Compound & Case & Theory & Remark & Phonon frequency f_50 at 50% of the accumulated κ$_{ph}$ [THz] & Λ$_{ph}$ at 50% cumulative κ$_{ph}$ [nm] \\
\hline
zinc blende SiC & vanadium replacing carbon, 1E20 defects/cm3 of charge +3, V shifted off its lattice site (interstitial-like, adjacent vacancy), no phonon scattering by carriers, single-mode RTA, 300 K & PBEsol (partly with r2SCAN force constants) + T-matrix and Boltzmann transport & the same calculation in r2SCAN missed its lab check on dopants that give free carriers; the defect's scattering is probably a little low; may not be converged in the phonon mesh & 1.8 & 3100 \\